First-principles data

Formula; Symmetry; Functional; Result
PdPtTiZn; F-43m, cubic; r2SCAN; states at Fermi level with spin-orbit coupling 0.63 per eV per atom
LaNi4Sc; F-43m, cubic; r2SCAN; "mean Bader charge (La) 1.08 e; mean Bader charge (Sc) 1.48 e; mean Bader charge (Ni) -0.64 e"
Ca3Cu2Si4Zn2; Immm, orthorhombic; r2SCAN; "electrons per atom (filled shells, Cu 3d) 9.8; band centre from the Fermi level (filled shells, Cu 3d) -3.38 eV; electrons per atom (filled shells, Zn 3d) 10; band centre from the Fermi level (filled shells, Zn 3d) -7.65 eV; electrons per atom (filled shells, Si 3p) 3.9; band centre from the Fermi level (filled shells, Si 3p) -2.60 eV"
Al2CRhTa3; Fd-3m, cubic; r2SCAN; "unscreened plasma energy of free electrons 2.58 eV; lowest plasmon 20.17 eV; sunlight absorbed by an opaque piece 44 %; daylight through a 10 nm film 23 %; mean interband ε2 from 800 to 2500 nm 42"